Simulation summary

transition-state theory on HSE06-D3(BJ)//r2SCAN+rVV10 run on a-SiO2 (4.1 OH/nm²), reaction O-H* + Ru(tmm)(CO)3 → O-Ru(CO)3(tmm·H)* (Ru(tmm)(CO)3 = tricarbonyl(trimethylenemethane)ruthenium) at a full inhibitor layer of butanoic acid (bound by nPrCOOH + OH* → C4H7O2* + H2O; 3.4 per nm²), less one molecule per cell,, surface cell area 1.45 nm², p = 10 Pa (remark: not checked against measurements; an unconfirmed saddle; one patch of a glass that a learned potential made; the slab has a lower form; with estimated vibrations) finished: Arrhenius activation energy of the reaction from the adsorbed state (250 °C) = 0.96 eV, log10 of the rate constant of the reaction from the adsorbed state in s⁻¹ (250 °C) = 2.9, log10 of the reverse rate constant in s⁻¹ (250 °C) = 3.4, log10 of the forward rate per site in s⁻¹, ignoring the reverse reaction (250 °C) = -5.6
PBE0-D3(BJ) run on gas-phase reaction CoH(CO)4 → Co(CO)4 + H finished: Co-H distance to the leaving ligand in the reactant = 1.468 Å, total Wiberg-Mayer bond order to the leaving ligand = 0.52, relaxed force constant of the bond that breaks = 253 N/m, Bader charge on the leaving ligand in the reactant = -0.09 e, electronic dissociation energy to unrelaxed fragments = 267 kJ/mol
r2SCAN on r2SCAN+rVV10 geometries run on Si40O40N18C10H14 model of amorphous SiOCN with 11 at.% hydrogen, reaction Si-O + H2 → Si-H + H-O of one molecule with one Si-O bond, at one 1.68 Å bond picked for a low transition state, with the attacked Si bonded to 2 O, 1 N and 1 C, and the leaving O to 2 Si at an angle of 153° to the bond (remark: the same calculation in r2SCAN+rVV10 missed its lab check on reaction energies; the glass is a bond-switching model) finished: reaction energy (from the free gas and the empty glass, negative if favourable) = 0.56 eV
DFT-PBEsol run on Rh (space group Fm-3m), randomly distributed B interstitials, 12.0 defects per 100 lattice sites finished: typical distance from B to the nearest B = 2.89 Å, typical distance from B to the nearest Rh = 2.00 Å, typical distance from Rh to the nearest Rh = 2.61 Å
r2SCAN+rVV10 run on Pt(111) with 3.7 Cl/nm² on the terrace, etch step *PtCl2 + *Cl → PtCl3(g) (the Pt is an adatom, and takes Cl from the terrace), 1.07 nm² surface cell (remark: not checked against measurements; its electronic state is in doubt) finished: reaction energy (to the adsorbed products, before desorption) = -0.09 eV, reaction energy (to the adsorbed product in its lowest form found) = -0.15 eV
a mean-field microkinetic model on RPBE//rev-vdW-DF2 (worse than guessing on published processes) run on ABC-type thermal ALD of TiAl (A = Ti(CH3)Cl3, B = AlCl3, C = H2) on the Al-terminated γ-TiAl(110) surface, doses: 10 Pa for 2 s then 100 Pa for 10 s then 100 Pa for 10 s, with 5 s purges (remark: this model missed its lab check; growth from the precursor alone may be false; the model has no sink for the precursor's carbon, so any that stays limits growth; saturation is unsure, as dense layers rebuild the surface; no growth of TiAl, with solid TiC favoured; that may be false, as this functional puts deposition too far uphill; the precursor alone deposits more if its residues can form a compound; not yet steady) finished: net Al growth per cycle (100 °C) = 0.076 atoms/nm², net Ti growth per cycle (100 °C) = -0.078 atoms/nm², net Al growth per cycle (200 °C) = -0.039 atoms/nm², net Ti growth per cycle (200 °C) = -0.035 atoms/nm²
r2SCAN+rVV10//rev-vdW-DF2 run on reaction Ru(CH3C(CH2)CC(CH2)CH3)(EtCp)* → Ru(EtCp)* + CH3C(CH2)CC(CH2)CH3* on Ru(10-11) (remark: the same calculation in rev-vdW-DF2 missed its lab check) finished: activation barrier from the adsorbed reactant = 0.30 eV
HSE06-D3(BJ)//r2SCAN+rVV10 with a ωB97M-V cluster correction run on otherwise H-passivated Si(110) surface, reaction SiH2Cl2(g) → SiH2Cl* + Cl* (dissociative adsorption; SiH2Cl goes to the Ge atom and Cl to the Si atom) at two bonded surface atoms (bare Si and bare Ge), 1.25 nm² surface cell (remark: r2SCAN+rVV10 missed its lab check on barriers) finished: activation barrier (from the adsorbed state) = 0.23 eV, transition-state energy (relative to the separated reactants) = -0.26 eV, reverse barrier = 1.93 eV, overall barrier (largest rise from any state to a later one) = 0.23 eV
hybrid DFT (HSE06) run on wurtzite BeO (space group P6_3mc), yttrium substituting for beryllium (remark: the carriers may be the host's own; this method missed its lab check on levels) finished: zero phonon line (hole capture at charge 0) = 7.66 eV, relaxation energy (hole capture at charge 0) = 1.05 eV, mean phonon energy (hole capture at charge 0) = 105 meV, lower bound on the Huang Rhys factor (hole capture at charge 0) = 10.0, classical barrier to nonradiative capture (hole capture at charge 0) = 10.39 eV, emission peak if radiative (hole capture at charge 0) = 6.61 eV
r2SCAN+rVV10 with HSE06 band edges run on In4AsP3 (space group P-43m), interstitial Ru, an ordered alloy, with the pure elements as reservoirs (remark: a lower state may be missing; not checked against measurements) finished: formation energy with Fermi level in mid gap = 2.90 eV, most stable charge with Fermi level in mid gap = 1 e
r2SCAN+rVV10 run on Gd-doped, O-deficient tetragonal ZrO2 (P42/nmc) with Gd on 6.25% of cation sites and compensating vacancies on 1.56% of O sites, in-plane lattice fixed to the polar phase's (111) plane at +1% biaxial strain, most stable orientation of this phase, one Zr30Gd2O63 special quasirandom structure finished: mean Bader charge of Gd = 2.22 e, mean Bader charge of Zr = 2.69 e, mean Bader charge of O = -1.35 e
DFT (r2SCAN) run on amorphous multicomponent oxide with In, Ga and Zn cations in a mole ratio of 2:2:1, O atom (bonded to 1 In and 2 Ga; 2.03 Å from the defect) at interstitial H (charge +1; as a hydroxyl; nearest metals Ga at 2.4 Å, Zn at 2.6 Å, In at 2.7 Å, Ga at 2.8 Å and In at 2.9 Å) (remark: such values missed their lab check; a learned potential made the glass) finished: quadrupole coupling C_Q of ¹⁷O = -4.91 MHz, field-gradient asymmetry η = 0.82